According to r2SCAN meta-GGA, monoclinic Mn1 O8 Ti3 (space group Cm) has a computed band gap of 1.44 eV.